DFT results

Q: What does HSE06+D3 give for lanthanum hafnate pyrochlore?
A: The highest phonon frequency as q → 0 including the nonanalytic term is 781 1/cm.